Crystal, Symmetry, System, experiment, Functional, Remark, Theoretical band gap [eV]
lead oxide (PbO), -, "sheet, +1.5% equibiaxial in-plane strain", -, HSE06@PBE, -, 3.5
tetragonal TiBaO₃, -, -, band gap = 3.3 eV (tetragonal), DFT-HSE06, -, 3.3
ordered W₀.₅Mo₀.₅O₃, "Fm-3m, No. 225", -2.4% biaxial strain parallel to (001), -, DFT-PBEsol, -, 0.3
ScSbSeTe₂, "R3m, No. 160", -2% biaxial strain parallel to (0001), -, DFT (LDA), -, 0.0
ordered SnS₁.₇₅Se₀.₂₅, "R3m, No. 160", -2.4% biaxial strain parallel to (10-10), -, LAK, -, 1.3
ZrSiC₂, "R3m, No. 160", -, -, HSE06@PBE, -, 1.8
ZrTiP2Br2, -, sheet, -, revPBE, -, 0.0
titanium niobium vanadium nitride (TiNb₄VN₆), "P3m1, No. 156", -, -, DFT-r2SCAN, -, 0.0
Y2O2Se, I4/mmm, -, -, DFT-PBE, -, 2.2
2H-GaAs, -, -, "GaAs (sphalerite, F-43m): band gap = 1.43 eV (at Γ)", HSE06@PBE, -, 1.1
Al4PAs3, Pmm2, -, -, PBE0@PBE, -, 2.6
HfSiO4, Cmmm, -, HfSiO4 (amorphous): band gap = 6.0 eV, GW (G0W0@PBE), -, 3.8
PtPdSe2S2, P-1, "-3% uniaxial strain along [001], other dimensions held", -, rev-vdW-DF2, doubtful: the gap is so narrow that the bands may be crossed or inverted, 0.1
MgCd2SSe2, P-3m1, -, -, DFT-PBE, -, 0.4
cesium copper iodide (CsCu₂I₃), "Cmcm, No. 63", -, -, revPBE+D3(BJ), -, 2.2
ordered Ga₀.₅Sc₀.₅N, "R-3m, No. 166", -, -, DFT-PBEsol, -, 1.4
magnesite (MgCO3), R-3c, -, -, DFT-HSE06, -, 7.1
CsAgO, I4/mmm, at 6 GPa, -, PBE+D3(BJ), -, 1.4
ordered K₀.₅Li₀.₅NbO₃, "R3, No. 146", -, -, DFT-PBE, -, 2.7
ordered Ba₀.₅Sr₀.₅ZrO₃, "P4/mmm, No. 123", -, -, HSE06@PBE, -, 5.1
SnC3O8, Cmmm, -, -, DFT-PBE, -, 0.0
ordered CdS₀.₂₅Se₀.₂₅Te₀.₅, "R3m, No. 160", -, -, DFT (LDA), -, 0.0
Ge₂As₂Te₅, "P-3m1, No. 164", P = 2 GPa, -, HSE06@PBE, -, 0.4
lanthanum vanadium aluminum oxide (La₂VAlO₆), "P4/mmm, No. 123", -, -, DFT-PBEsol, -, 0.0
InGaCdO4, R3m, +6.75% shear strain between [1-100] and [11-20], -, DFT-PBE, -, 0.5
ordered CuIn₀.₅Al₀.₅O₂, "P-3m1, No. 164", "ε_[0001] = -1.5%, uniaxial", -, GW (G0W0@PBEsol), -, 1.8
osmium arsenide (OsAs₂), "Pnnm, No. 58", cell parameters taken from CoAs₂, "unstrained OsAs2 (Pnnm): optical gap = 0.9 eV (298 K, approximate, diffuse reflectance)", DFT-PBEsol, -, 0.3
Pb₃SnSe₂Te₂, "Pm, No. 6", -, -, DFT (LDA), -, 0.2
WCu₂S₂Se₂, "P2, No. 3", "ε_[010] = +4.5%, uniaxial", -, DFT (LDA), -, 0.9
ordered Sn₀.₅Ge₀.₅Se, "Pmn2₁, No. 31", +2.4% biaxial strain parallel to (010), -, DFT (LDA), -, 0.6
AuZn₃ intermetallic, "Pm-3m, No. 221", -, "AuZn3 (primitive cubic, Pm-3n): band gap = 0 eV (a metal, no gap)", DFT-r2SCAN, -, 0.0
tin selenide (SnSe), -, sheet, -, DFT-HSE06, -, 1.2